First-principles data

GeScBiS2Te2 (Imm2, orthorhombic), m/n superlattice, m = 1, n = 1 by r²SCAN -> average distance from Bi to its 6 nearest neighbors 2.968 Å